Within HSE, Cu5Sn intermetallic [C2/m] is found to have a density of electronic states g(E) within roughly 0.2 eV on either side of the Fermi level of 0.211 states/eV per atom.
Within GGA-PBEsol, NbCu [Cmcm] (on the lattice of NbIr) is found to have a density of electronic states g(E) within roughly 0.2 eV on either side of the Fermi level of 1.010 states/eV per atom, a Fermi-surface average of v_F of 2.605 10⁵ m/s, a Drude ħω_p (rms average over x, y and z) of 3.789 eV and a mean ρ_0 × λ over crystal directions of 11.35 10⁻¹⁶ Ω m².
Within r2SCAN+SOC, BaSrAgGe (barium strontium silver germanide) [R3m] is found to have a density of electronic states g(E) within roughly 0.2 eV on either side of the Fermi level of 0.710 states/eV per atom and a Fermi-surface average of v_F of 2.808 10⁵ m/s.
Hf3ZrN (hafnium zirconium nitride) [Pm-3m] was studied in SCAN, where its density of electronic states g(E) within roughly 0.2 eV on either side of the Fermi level equals 0.786 states/eV per atom.
TaMo5 intermetallic [P2/m] (uniaxial [100] strain of +2%) was studied in WC, where its density of electronic states g(E) within roughly 0.2 eV on either side of the Fermi level equals 0.513 states/eV per atom, its strain energy E_s equals 5.594 meV/atom and its uniaxial tensile stress (negative in compression) equals 5.529 GPa.
Rh2AgZn3 [Cmmm] was studied in revTPSS, where its density of electronic states g(E) within roughly 0.2 eV on either side of the Fermi level equals 0.160 states/eV per atom.
O3-LiMoO2 (under an applied pressure of 2 GPa) was studied in WC, where its density of electronic states g(E) within roughly 0.2 eV on either side of the Fermi level equals 0.242 states/eV per atom and its Fermi-surface average of v_F equals 6.572 10⁵ m/s.
Hg3Sn2Se2Te3 [R3m] was studied in MS0, where its density of electronic states g(E) within roughly 0.2 eV on either side of the Fermi level equals 0.328 states/eV per atom.
Sr2CuS3 (strontium copper sulfide) [Immm] (in the Ba2CuS3 lattice) was studied in HSE, where its density of electronic states g(E) within roughly 0.2 eV on either side of the Fermi level equals 0.101 states/eV per atom.
Within GGA-PBEsol, Rh2ZnSi [P4/mmm] is found to have a density of electronic states g(E) within roughly 0.2 eV on either side of the Fermi level of 0.344 states/eV per atom, a Fermi-surface average of v_F of 5.498 10⁵ m/s, an arithmetic mean of the Voigt and Reuss shear moduli of 76.05 GPa, a Hill Young's modulus E_H of 203.7 GPa, a C11 of 365.0 GPa and a C12 of 128.1 GPa.
Within GFN1-xTB (tight binding), anti-CdI2-type dititanium oxide (uniaxial [1-100] strain of +2%) is found to have a density of electronic states g(E) within roughly 0.2 eV on either side of the Fermi level of 2.296 states/eV per atom, a Fermi-surface average of v_F of 0.802 10⁵ m/s, a strain energy E_s of 2.721 meV/atom and a uniaxial tensile stress (negative in compression) of 3.368 GPa.
TaNi2B2 [I4/mmm] was studied in DFT-LDA, where its density of electronic states g(E) within roughly 0.2 eV on either side of the Fermi level equals 0.566 states/eV per atom.
Mn3ZnC (manganese zinc carbide) [Pm-3m] was studied in WC, where its density of electronic states g(E) within roughly 0.2 eV on either side of the Fermi level equals 0.623 states/eV per atom, its near-E_F spin polarization equals -56.05 % and its highest spin moment of any atom equals 2.362 μB. Experimentally, it has an ordered moment of 1.6 μB (cubic, for Mn, ferromagnetic cubic phase, between 233 K and 380 K).
Within HSE, MgPd5 intermetallic [P-62m] (in the RuPd5 lattice) is found to have a density of electronic states g(E) within roughly 0.2 eV on either side of the Fermi level of 0.704 states/eV per atom.
Ta3RuCd2 intermetallic [P4/mmm] was studied in r²SCAN, where its density of electronic states g(E) within roughly 0.2 eV on either side of the Fermi level equals 0.798 states/eV per atom.
Within r2SCAN+rVV10, SrHfAu2 [P4/mmm] (on the lattice of SrHfPd2) is found to have a density of electronic states g(E) within roughly 0.2 eV on either side of the Fermi level of 0.672 states/eV per atom.